## gallium nitride GaN, boron substitutional on gallium next to a native gallium interstitial, charge 0, Cs symmetry, local vibrational mode: the 2nd highest of 4, mostly of atoms other than the defect's B
r²SCAN results
share of the mode's kinetic energy (on an N 1.32 Å from the defect's B): 0.70
share of the mode's kinetic energy (on a nearby N, the higher in share of 2 such): 0.09
share of the mode's kinetic energy (on a nearby N, the lower in share of 2 such): 0.09
share of the mode's kinetic energy (on a nearby Ga): 0.02